Calculated properties

At the r²SCAN+rVV10 level, La2MnSnSe5 (space group Cmc21) shows a zz component of the Mn electric-field-gradient tensor in its principal axis system of 1.73 ×10²¹ V/m², an asymmetry parameter η of the Mn EFG tensor of 0.80, a magnitude of e²qQ/h at the Mn site of 13.8 MHz, a max. NQR freq. (Mn) of 3.76 MHz, a zz component of the Sn electric-field-gradient tensor in its principal axis system of -9.33 ×10²¹ V/m² and an asymmetry parameter η of the Sn EFG tensor of 0.02. At the r2SCAN level, Hf2Pd4In3 (space group P-3m1) shows a C_abs/V of a small sphere in water (400–700 nm) of 15 μm²/μm³ and a C_abs/V of a small sphere in water (700–1350 nm) of 6.3 μm²/μm³. At the r2SCAN level, Mg7In (space group P-6m2) (remark: metallic, and in good metals electrons carry most of the heat) shows an electronic thermal conductivity from the Wiedemann–Franz law at room temperature of 86 W m-1 K-1, a bulk-to-shear modulus ratio of 1.99, a P-wave velocity V_P of 5.16 km/s, a transverse speed of sound of 2.83 km/s, a mean acoustic wave velocity of 3.16 km/s, a Debye temperature of 333 K and a κ_ph,min of 0.76 W m-1 K-1. According to r2SCAN, Mg3 N6 Sc2 U1 (space group C2/m, no. 12) has a zz component of the Sc electric-field-gradient tensor in its principal axis system of 1.44 ×10²¹ V/m², an asymmetry parameter η of the Sc EFG tensor of 0.06, a magnitude of e²qQ/h at the Sc site of 7.67 MHz, a max. NQR freq. (Sc) of 1.64 MHz, a zz component of the U electric-field-gradient tensor in its principal axis system of 22.6 ×10²¹ V/m² and an asymmetry parameter η of the U EFG tensor of 0.00. At the r2SCAN level, Er1 Li3 Sb2 (space group P-3m1, no. 164) shows a Fermi-level density of states of 0.010 per eV per atom. At the r2SCAN level, L11 NiCu shows a reflectance at 450 nm of 59 %, a reflectance at 550 nm of 64 %, a reflectance at 633 nm of 66 % and a reflectance at 650 nm of 66 %. At the r2SCAN level, LaPoF (space group P63/mmc) shows an in-plane (ab) electron effective mass of 0.39 m0 and an electron effective mass along c of 0.31 m0. According to r2SCAN, Ga2 Ni1 Ti6 (space group P-62m, no. 189) has a Fermi-level density of states of 0.55 per eV per atom. According to r2SCAN, Ni1 O8 S2 Tl1 (space group C2/m, no. 12) has a MFA critical temperature T_c of 101 K, a Curie–Weiss θ of 101 K and a width of the magnon spectrum of 79 meV. At the r2SCAN level, Nb2Pd (space group Fmmm) shows a hyperbolic window width of 0.00 eV and a mean imaginary part of the interband dielectric function from 800 to 2500 nm of 47. At the r2SCAN level, Fe6 Mn1 V5 (space group Cmmm, no. 65) shows a saturation magnetisation μ_0M_s of 0.64 T and a P(E_F) of 13 %. According to r²SCAN+rVV10 shifted to the HSE06 gap, Bi1 Cs2 Li1 (space group Cmcm, no. 63) has a n_∞ of 2.61, an optical permittivity ε_opt of 6.81, a refractive index at a wavelength of 589 nm of 3.83, a static electronic birefringence of 0.101, a birefringence (λ = 589 nm) of 0.680 and an absorption threshold for vertical transitions at α = 1 μm⁻¹ of 1.45 eV.